r2SCAN+rVV10 gives a Re-for-S substitution in 2H-GaS (1-in-16 replacement) a net spin magnetization integrated over the cell of 3 μB.